DFT results

| compound | space group | case | theory | remark | result |
|---|---|---|---|---|---|
| GaAl₂As₃ | P3m1 | interstitial H | r2SCAN+rVV10 | - | binding energy (BE) of one additional H atom -1.94 eV; volume occupied by a single inserted H atom 12.3 Å³; M_tot(host cell + one H atom) − M_tot(host cell) 0.00 Bohr magnetons |
| NaTi₉Ta₄NS₂₅ | P1 | (001) slab, slab: large | RPBE | relaxed again to a c axis 12% longer than its try's | hydrogen adsorption energy calculated with the RPBE functional -0.34 eV; energy of adsorption of OH (GGA-RPBE) 1.12 eV; difference in adsorption energy (H minus OH) calculated with the RPBE functional -1.46 eV |
| Ba10Tb20O39(O2) | Pm | - | DFT-r2SCAN | - | Wulff area fraction of the main facet family 51 % |
| B5C2N5 | Pmma | - | DFT-r2SCAN | - | mean atomic volume 9.5 Å3/atom |
| BaHfTe₂ | P6₃/mmc | - | r2SCAN+rVV10 | - | mean atomic volume 30.6 Å3/atom |
| TiV₉O₂₅ | P2₁/m | - | r2SCAN+U | - | formation enthalpy -2.29 eV atom⁻¹ |
| HfCu₂ | P6/mmm | - | DFT-r2SCAN | - | formation enthalpy -0.14 eV atom⁻¹ |
| Al₃SbO₇ | P1̄ | - | DFT-r2SCAN | - | formation enthalpy -2.72 eV atom⁻¹ |
| NiTi₁₁O₂₄ | C2/m | - | DFT-r2SCAN | - | bulk modulus 192 GPa |
| Li3Cu2AlSi2S8 | P21 | - | DFT-HSE06 | - | formation enthalpy -0.97 eV atom⁻¹ |
| IrSbTe | P2₁3 | (201) slab | r2SCAN+rVV10 | - | surface formation energy 1.56 J m-2 |
| HfTiO₄ | C2/m | (001) slab | the study of adsorption in HSE06 (starting from r2SCAN's structures) | - | H₂O adsorption energy (HSE06) -0.64 eV; NH₃ adsorption energy (HSE06) -0.91 eV; HSE06 adsorption energy difference (H₂O minus NH₃) 0.26 eV |
| NiIr3 | P63/mmc | (30-31) surface | DFT-r2SCAN | - | surface formation energy 2.52 J m-2 |
| La₂GeSi | P2₁/m | - | DFT-r2SCAN | - | shear modulus μ 42 GPa; modulus of elasticity in tension 104 GPa |
| HfRe2N6 | I41/amd | - | DFT-HSE06 | - | computed bandgap energy 1.20 eV |
| BaHf(BO₃)₂ | R3̄c | - | DFT-HSE06 | - | computed bandgap energy 6.59 eV |